Calculated properties

Formula, Symmetry, System, Functional, Remark, Result
GaN, P63mc, "Cr on Ga's site at the threading edge (a-type) dislocation, Burgers vector 1/3⟨11-20⟩, line along [0001], glide plane (1-100), core structure: 8 ring, one defect per 10.4 Å of line", DFT (r2SCAN), "this method missed its lab check in Si; the clean core has a lower form, which was corrected for", "binding energy to the dislocation (positive if they attract, Fermi level 0.5 eV above the valence band) 0.87 eV; binding energy to the dislocation (positive if they attract, Fermi level 2.03 eV above the valence band) 1.50 eV"
"oxidation of the Si-C linkage of the cluster Si(OSiH₃)₂(OH)-CH₃, modelling a low-dielectric-constant organosilicate, by aqueous H₂O₂ in the presence of F⁻", -, "stepwise oxidation mechanism, with 3 additional explicit waters, etchant as a preformed complex at 1 M", PBE0-D3(BJ)/SMD//B3LYP-D4, this method missed its lab check; the change with temperature is unreliable, "log10 of the Eyring rate per bond in s⁻¹ (80 °C, 1 mol/L of preassociated etchant) -10.5"
gaseous BF3, -, name: boron trifluoride, G0W0@ωB97X-D3(BJ)//ωB97X-D3(BJ), -, "binding energy of occupied level 1 (counted from the highest, with levels of like energy grouped) 16.0 eV; binding energy of occupied level 2 (counted from the highest, with levels of like energy grouped) 16.8 eV; binding energy of occupied level 3 (counted from the highest, with levels of like energy grouped) 17.2 eV; binding energy of occupied level 4 (counted from the highest, with levels of like energy grouped) 18.9 eV"
SiO2 on 4H-SiC(1-100), -, O atom (bonded to 1 C at 1.45 Å and 1 Si at 1.64 Å with an angle of 124°; 3.1 Å from the defect's centre; 1.1 Å into the amorphous SiO2 from the interface) at interstitial H (charge 0; spin moment 1 μB; 0.1 Å into the 4H-SiC from the interface) in a stack, HSE06 ΔSCF, atoms' shifts narrowly missed their lab check; one small model of the interface; the mean of any spin-split line, core-level O 1s binding-energy shift (relative to the same atom without the defect) 0.09 eV
free-standing α-PbO₂-type (Pbcn) TiO₂(110) slab with 4 cation layers, -, "3 adsorbed H₂O per face per 35 Å² surface unit cell, indices based on a 4.5 × 5.5 × 4.9 Å unit cell", r²SCAN+rVV10, this method missed its lab check, "surface energy (mean of both faces, relative to the crystal and free H2O at 0 K) -0.3 J/m2; energy change from the bare film (per H2O taken up, negative if favorable) -1.252 eV"
rutile GeO₂, -, "Rh atom occupying a Ge lattice site (Rh_Ge), each chemical potential set to the energy per atom of the pure element", hybrid DFT (HSE06), a hybrid suits this metal reservoir poorly; not checked against measurements, formation energy with Fermi level in mid gap 2.92 eV; most stable charge with Fermi level in mid gap 0.00 e; formation energy with Fermi level at valence band top (charge +1) 2.25 eV; formation energy with Fermi level at valence band top (charge 0) 2.92 eV; formation energy with Fermi level at valence band top (charge -1) 4.85 eV
β-Si₃N₄, -, "Bi atom occupying a Si lattice site (Bi_Si), charge -2, spin 1/2, about Cs symmetry, nucleus: Si with 4 N at 1.67 to 1.77 Å, 2.92 Å from the atom with the most spin, mean of 2 alike", DD-PBE0 on HSE06 geometries, -, net spin on the atom (in its Voronoi cell) 0.022 electrons
La₂Si₂O₇ in non-crystalline form, -, "reaction Si-O + H2S → Si-SH + H-O of one molecule with one Si-O bond, representative scissile bond of 1.66 Å, attacked Si center 4-fold coordinated by O, departing O 2-fold by Si with a bond angle of 118°", r²SCAN+rVV10, "a learned potential made the glass; other bonds change too; the highest of 2 saddles; rough, as the saddle's unstable mode wasn't resolved; a higher saddle may lie on the way", zero-point correction to the transition-state energy (relative to the free gas and the empty glass) 0.16 eV
H at an interstitial site in amorphous Ga-Sn oxide (Ga:Sn = 1:1 at. ratio), -, "charge +1, hydroxyl O bonded to Sn at 2.12 and 2.13 Å, next O at 2.05 Å from H", DFT (r2SCAN), a learned potential made the glass; this method's wavenumbers just missed their lab check, harmonic O-H stretch wavenumber 3531 cm-1; O-H bond length 0.976 Å; Bader charge of H 0.60 e
β-Ga₂O₃, -, "Mn atom occupying a Ga lattice site (Mn_Ga), octahedral Ga site, charge state +1, 3 unpaired electrons", DFT (r2SCAN), -, displacement of Mn from the lattice site 0.05 Å
amorphous In-Ga-Zn oxide (In:Ga:Zn = 5:1:3), -, "O atom (bonded to 2 In and 1 Zn; to 2 In and 2 Zn without the defect; 2.33 Å from the defect) at an O vacancy holding one H (charge -1; as H on metal; the missing O was bonded to 4 In; nearest metals In at 1.7 Å, In at 1.8 Å, In at 2.2 Å, In at 2.4 Å and Zn at 3.2 Å)", LAK on r²SCAN geometries, "such values missed their lab check; a learned potential made the glass; it may ionize in a larger cell; metals trap two of the electrons, and in HSE06 such forms are almost never as stable as charge +1", quadrupole coupling C_Q of ¹⁷O 4.50 MHz
WSe₂, P6₃/mmc, "polytype 2H, shear plane (0001), shear direction [11̄00], other σij = 0", r²SCAN+rVV10, -, volume change (at 1.4% shear strain) 0.0 %; volume change (at 2.4% shear strain) 0.1 %; volume change (at 3% shear strain) 0.2 %; volume change (at 3.5% shear strain) 0.3 %; volume change (at 4.4% shear strain) 0.4 %; volume change (at 5.2% shear strain) 0.6 %
"Cu(111) surface carrying 18.2 adsorbed bromine atoms per nm², with no termination before adsorption", -, "removal of one surface atom as CuBr(g), surface unit cell of 0.66 nm²", r²SCAN+rVV10, "not checked against measurements; a lower structure may exist; a rebuilt layer, which a real surface needn't reach; an upper bound; r2SCAN+rVV10's magnetism here may be an artefact", "removal energy (at the easiest site found, with any ligands taken from the surface) 2.31 eV"
"amorphous mixed oxide of indium, gallium and zinc in the atomic proportions 1:2:1", -, "O atom (bonded to 4 In at 2.10 to 2.23 Å), defect-free, melt-quenched sample 5", LAK on r²SCAN geometries, such values missed their lab check; a learned potential made the glass, quadrupole coupling C_Q of ¹⁷O -2.22 MHz
F-43m BP host with tin incorporated at 1.56% of the boron lattice positions (6.7×10²⁰ cm⁻³), -, "periodic dopants in charge state q = 0, undoped lattice parameters from r2SCAN, w/o SOC", DFT (r2SCAN), not checked against measurements, shift of the valence band edge on doping (aligned at the host's cores) 0.010 eV; spectral weight kept by the valence band edge 97 %; share of the valence band edge on Sn 1.8 %; shift of the conduction band edge on doping (aligned at the host's cores) -0.063 eV; spectral weight kept by the conduction band edge 97 %; share of the conduction band edge on Sn 2.8 %
reaction IrCp(CO)2* → Ir(CO)2* + (Cp)* on Ir(211) precovered with 5.5 H per nm², -, 1.82 nm² surface supercell, harmonic transition-state theory on rev-vdW-DF2, "this method missed its lab check on clean surfaces' barriers; the saddle is mainly another motion than the bond's breaking; may be too fast, as any rise to the separated fragments isn't counted", "log10 of the reaction probability per collision from the gas (300 °C, if the layer doesn't block it) 0.0"
2H-WS₂, P6₃/mmc, "N-Ta pair (N_S–Ta_W), 2H polytype, at the measured lattice, charge -1, Cs symmetry, local vibrational mode: the 3rd highest of 4", DFT (r2SCAN), -, isotope shift of the harmonic wavenumber (¹⁵N in place of ¹⁴N at the defect's N) -18.6 cm-1
solid Mn(C5H5)(C3F4)(CO)2 (C3F4 has SMILES FC(F)=C=C(F)F), -, "molecular solid, P1̄, 2 f.u. per primitive cell", PBE0-D4//rev-vdW-DF2, the same calculation in rev-vdW-DF2 missed its lab check on differences between like compounds, static sublimation energy (no vibrations) 82.6 kJ/mol; sublimation enthalpy at 298 K 77.2 kJ/mol; D4 dispersion part of the static sublimation energy 80.7 kJ/mol
Ru₂Al₃, I4/mmm, "Pt atom occupying an Al lattice site (Pt_Al), most favorable crystallographically distinct site", PBEsol on r²SCAN geometries, not checked against measurements, solution energy (against bulk Pt and bulk Al) 1.37 eV
bare Mo(110), -, "one impact of a neutral 50 eV Ar atom, incident at 55° from the normal, on a line that passes 1.28 Å from Mo at the top and 1.59 Å from Mo at the top, slab at 0 K, depths below the host's highest atom, negative above it", r²SCAN molecular dynamics, "one trajectory, not a mean", distance from the projectile to its nearest atom (at 0.8 fs) 4.24 Å; distance from the projectile to its nearest atom (at 5 fs) 3.81 Å; distance from the projectile to its nearest atom (at 9.2 fs) 3.45 Å; distance from the projectile to its nearest atom (at 13.4 fs) 3.18 Å; distance from the projectile to its nearest atom (at 17.6 fs) 3.02 Å; distance from the projectile to its nearest atom (at 21.8 fs) 2.65 Å
the reaction ZrCpCl2* → ZrCl2* + (Cp)* on Al-terminated D023-ZrAl3(110), -, -, r²SCAN+rVV10//rev-vdW-DF2, this method puts whole depositions too far uphill, reaction energy (each species adsorbed separately) 0.90 eV
"amorphous mixed oxide of indium, gallium and zinc in the atomic proportions 1:3:6", -, "O atom (bonded to 1 In, 1 Ga and 2 Zn at 1.90 to 2.24 Å), defect-free, melt-quenched sample 8", LAK on r²SCAN geometries, "such values missed their lab check; a learned potential made the glass; the sign means little, as η is near 1", quadrupole coupling C_Q of ¹⁷O 4.24 MHz
B-Nb₂O₅, C2/c, "Ir atom occupying a Nb lattice site (Ir_Nb), optimal growth conditions for doping, Ir at -0.66 eV and Nb at -7.36 eV on a chemical-potential scale where the pure elements are 0", r²SCAN with HSE06 band edges, not checked against measurements, formation energy with Fermi level at valence band top (charge +4) -3.36 eV; formation energy with Fermi level at valence band top (charge +3) -2.64 eV; formation energy with Fermi level at valence band top (charge +2) -1.63 eV; formation energy with Fermi level at valence band top (charge +1) -0.45 eV; formation energy with Fermi level at valence band top (charge 0) 1.48 eV; formation energy with Fermi level at valence band top (charge -1) 3.84 eV
single N atom on free-standing 1L h-BN with a 21.8° 5–7 tilt grain boundary and B–B bonds, -, "incident from the upper side and resting where it lands, relaxed defect with inequivalent faces", RPBE-D3(0) on r²SCAN+rVV10 geometries, -, net spin moment 1 μB
amorphous Ga-Zn oxide (Ga:Zn = 5:1), -, "Ga atom (bonded to 4 O; to 5 O without the defect; 2.34 Å from the defect) at an O vacancy (charge +2; the missing O was bonded to 4 Ga; nearest metals Ga at 2.0 Å, Ga at 2.1 Å, Ga at 2.3 Å, Ga at 2.4 Å and Ga at 3.6 Å)", DFT (r2SCAN), "not checked against measurements; a learned potential made the glass; without the cell's charged background, about 0.2 eV higher per unit of positive charge; with the core hole its sign may differ", initial-state Ga 1s binding-energy shift (relative to its element's mean in the defect-free film) 0.47 eV; initial-state Ga 1s binding-energy shift (relative to the same atom without the defect) 0.28 eV
SiC, F4̄3m, "Si-site B at the 30° C-core Shockley partial, Burgers vector 1/6⟨112⟩, line along ⟨110⟩, glide plane (111), core structure: glide set, with its core atoms paired along the line, one defect per 12.3 Å of line", DFT (r2SCAN), not checked against measurements, "transition level above the bulk valence band (+1/0, in the bulk) 0.01 eV; transition level above the bulk valence band (0/-1, in the bulk) 0.13 eV"
"amorphous mixed oxide of indium, gallium and zinc in the atomic proportions 5:1:6", -, "O atom (bonded to 1 In and 3 Zn; to 2 In and 2 Zn without the defect; 2.75 Å from the defect) at interstitial H (charge -1; as a hydroxyl; nearest metals Zn at 2.2 Å, Zn at 2.4 Å, In at 2.5 Å, Zn at 2.7 Å and In at 2.7 Å)", DFT (r2SCAN), "such values missed their lab check; a learned potential made the glass; it may ionize in a larger cell; metals trap two of the electrons, and in HSE06 such forms are almost never as stable as charge +1", quadrupole coupling C_Q of ¹⁷O 1.91 MHz; field-gradient asymmetry η 0.39
C, Fd3̄m, "Mg-vacancy pair (Mg_C–V_C), charge -3, spin 1/2, about Ci symmetry, nucleus: Mg with 6 C at 2.05 to 2.07 Å, part of the defect, 2.06 Å from the atom with the most spin", hybrid DFT (HSE06), -, quadrupole coupling eQVzz/h of ²⁵Mg -9.39 MHz; field-gradient asymmetry η 0.45; net spin on the atom (in its Voronoi cell) 0.025 electrons; net s spin on the atom (in its PAW sphere) -0.004 electrons; net p spin on the atom (in its PAW sphere) -0.006 electrons; net d spin on the atom (in its PAW sphere) 0.024 electrons
amorphous InGaZnO₄ cooled from the melt at 270 K/ps, -, "O atom (neighbours Zn at 1.93 Å (which has 4 O), Zn at 2.09 Å (4 O), In at 2.18 Å (4 O), In at 2.23 Å (6 O); 3.15 Å from the defect) at an O vacancy (charge 0; the missing O was bonded to 2 In and 1 Ga; nearest metals In at 1.7 Å, In at 1.8 Å, Ga at 2.4 Å, Ga at 3.5 Å and In at 3.7 Å), 1 eV line broadening, absolute energy scale set by the measured peak of ZnO", LAK with a full core hole on r²SCAN geometries, not checked against measurements; a learned potential made the glass; includes a lasting rearrangement of the glass, peak cross-section of the O K-edge absorption (1st of 4 peaks) 0.92 Mb; peak cross-section of the O K-edge absorption (2nd of 4 peaks) 0.64 Mb; peak cross-section of the O K-edge absorption (3rd of 4 peaks) 0.56 Mb; peak cross-section of the O K-edge absorption (4th of 4 peaks) 0.37 Mb
"OH-terminated α-cristobalite SiO₂(101), 4.9 single SiOH/nm²", -, "reaction O-Mn(iPr-amd)* + HCOOH → O-Mn(O2CH)* + HiPr-amd (co-reactant's ligand exchange; following O-H* + Mn(iPr-amd)2 → O-Mn(iPr-amd)* + HiPr-amd; the grafted Mn is bonded to one O and one OH of the surface; iPr-amd = N,N'-diisopropylacetamidinato), surface cell area 1.63 nm²", r²SCAN+rVV10, not checked against measurements, "adsorption energy before reaction (negative if bound) -0.78 eV; reaction energy (from the separated reactants to the separated products) -0.07 eV; reaction energy (from the separated reactants to the separated products, at the best site found) -0.21 eV; reaction energy (from the separated reactants to the adsorbed products, before desorption) -1.76 eV; desorption energy of the gaseous product 1.69 eV"
c-BAs, -, "interstitial Fe atom (Feᵢ), charge state +1, 3 unpaired electrons, free-carrier scattering neglected, defect concentration 1 × 10²⁰ cm⁻³", r²SCAN + T-matrix and Boltzmann transport, "this method missed its lab check on dopants that give free carriers; leaves out scattering by the defect's spin or reorientation; rough, as its electronic state depends on the k-points", mean phonon-defect scattering rate (1.5 THz) 0.30 ns⁻¹; mean phonon-defect scattering rate (2 THz) 1.1 ns⁻¹; mean phonon-defect scattering rate (3 THz) 9.7 ns⁻¹; mean phonon-defect scattering rate (4 THz) 93 ns⁻¹; mean phonon-defect scattering rate (6 THz) 81 ns⁻¹; mean phonon-defect scattering rate (8 THz) 60 ns⁻¹
W, Pm3̄n, Niᵢ migration, PBEsol on r²SCAN geometries, the same calculation in r2SCAN missed its lab check, energy of the highest saddle above the substitutional guest 4.81 eV